Computed values

Bi$_{2}$In$_{2}$Se$_{5}$ [P$\bar{3}$m1]
functional: r2SCAN+rVV10
mass per unit volume: 7.09 g cm⁻³
cohesive energy E$_{c}$: 3.14 eV/atom
Fermi-level density of states: 0.16 per eV per atom

Ca$_{3}$Mg$_{2}$Fe(CO$_{3}$)$_{6}$ [P$\bar{1}$]
functional: r2SCAN+U
mass per unit volume: 3.01 g cm⁻³
energy above the lowest-energy combination of other phases: 0 meV per atom

Lu$_{7}$Bi$_{8}$RuO$_{32}$ [P1]
functional: B3LYP
mass per unit volume: 8.75 g cm⁻³

Pt$_{5}$S$_{4}$ [P2$_{1}$/c]
functional: r2SCAN
mass per unit volume: 12.08 g cm⁻³
energy above the lowest-energy combination of other phases: 73 meV per atom
cohesive energy E$_{c}$: 4.88 eV/atom
Fermi-level density of states: 0.32 per eV per atom

LaRhGe [Pnma]
functional: PBEsol
mass per unit volume: 8.83 g cm⁻³
energy above the lowest-energy combination of other phases: -6 meV per atom
Fermi-level density of states: 0.30 per eV per atom

KNbN2 [Pbca]
functional: r2SCAN
mass per unit volume: 3.68 g cm⁻³
energy above the lowest-energy combination of other phases: -237 meV per atom
cohesive energy E$_{c}$: 5.22 eV/atom

Hf$_{2}$CuN [Cmcm]
functional: PBEsol
mass per unit volume: 12.79 g cm⁻³
energy above the lowest-energy combination of other phases: 28 meV per atom
Fermi-level density of states: 0.35 per eV per atom

MgHg2Te3 [Cc]
functional: r2SCAN+rVV10
mass per unit volume: 6.52 g cm⁻³
energy above the lowest-energy combination of other phases: 13 meV per atom
cohesive energy E$_{c}$: 2.22 eV/atom

Nb5B6 [Cmmm]
functional: r2SCAN
mass per unit volume: 7.39 g cm⁻³
energy above the lowest-energy combination of other phases: -1 meV per atom
cohesive energy E$_{c}$: 7.12 eV/atom
Fermi-level density of states: 0.27 per eV per atom

Sn$_{3}$SbSe$_{6}$ [P2$_{1}$/m]
functional: r2SCAN+rVV10
mass per unit volume: 5.79 g cm⁻³
energy above the lowest-energy combination of other phases: 32 meV per atom
cohesive energy E$_{c}$: 3.32 eV/atom
Fermi-level density of states: 0.29 per eV per atom

K2SnTe5 [I4/mcm]
functional: r2SCAN+rVV10
mass per unit volume: 5.03 g cm⁻³
energy above the lowest-energy combination of other phases: -20 meV per atom
cohesive energy E$_{c}$: 2.88 eV/atom
expt.: density = 5.08 g/cm³ (tetragonal, direct density measurement)

Ru$_{4}$Rh$_{5}$ [I4/mmm]
functional: r2SCAN
mass per unit volume: 12.43 g cm⁻³
energy above the lowest-energy combination of other phases: 24 meV per atom
cohesive energy E$_{c}$: 5.80 eV/atom
Fermi-level density of states: 0.90 per eV per atom

CaPd$_{3}$Bi$_{2}$ [C2/m]
functional: r2SCAN
mass per unit volume: 9.81 g cm⁻³
energy above the lowest-energy combination of other phases: 19 meV per atom
cohesive energy E$_{c}$: 3.68 eV/atom
Fermi-level density of states: 0.41 per eV per atom

La$_{2}$ThB$_{6}$C$_{3}$ [R$\bar{3}$m]
functional: r2SCAN
mass per unit volume: 6.66 g cm⁻³
energy above the lowest-energy combination of other phases: 33 meV per atom
cohesive energy E$_{c}$: 6.68 eV/atom
Fermi-level density of states: 0.24 per eV per atom

LaGe$_{3}$ [Cmcm]
functional: r2SCAN+rVV10
mass per unit volume: 6.46 g cm⁻³
energy above the lowest-energy combination of other phases: 72 meV per atom
cohesive energy E$_{c}$: 4.62 eV/atom
Fermi-level density of states: 0.33 per eV per atom

YPt$_{8}$ [I4/mmm]
functional: r2SCAN
mass per unit volume: 18.86 g cm⁻³
cohesive energy E$_{c}$: 5.95 eV/atom
Fermi-level density of states: 1.07 per eV per atom

Ba$_{2}$Pt [R$\bar{3}$m]
functional: r2SCAN
mass per unit volume: 5.65 g cm⁻³
energy above the lowest-energy combination of other phases: -38 meV per atom
cohesive energy E$_{c}$: 3.97 eV/atom
Fermi-level density of states: 0.46 per eV per atom

Sr$_{7}$Cu$_{8}$MgO$_{16}$ [Cm]
functional: r2SCAN+U
mass per unit volume: 5.62 g cm⁻³

NdCuSb2 [P4/nmm], no spin
functional: r2SCAN+rVV10
mass per unit volume: 7.90 g cm⁻³
Fermi-level density of states: 0.291 per eV per atom

Sc6Fe8Ga2B32O [Cm], no spin
functional: r2SCAN
mass per unit volume: 4.76 g cm⁻³
cohesive energy E$_{c}$: 5.88 eV/atom
Fermi-level density of states: 0.26 per eV per atom

CuRuGe₂₄Si₃₂P₆ [P1]
functional: r2SCANh
mass per unit volume: 3.78 g cm⁻³
energy above the lowest-energy combination of other phases: 105 meV per atom

LuB$_{4}$ [P4/mbm], non-spin-polarized
functional: r2SCAN+rVV10
mass per unit volume: 7.47 g cm⁻³
cohesive energy E$_{c}$: 6.57 eV/atom
Fermi-level density of states: 0.086 per eV per atom
expt.: LuB4 (tetragonal, P4/mbm): density = 7.52 g/cm³

ScAlCO [R$\bar{3}$m]
functional: r2SCAN+rVV10
mass per unit volume: 3.60 g cm⁻³
energy above the lowest-energy combination of other phases: 14 meV per atom
cohesive energy E$_{c}$: 6.57 eV/atom

Tm$_{3}$ZnN [Pnma]
functional: r2SCAN
mass per unit volume: 9.83 g cm⁻³
energy above the lowest-energy combination of other phases: -20 meV per atom
Fermi-level density of states: 0.10 per eV per atom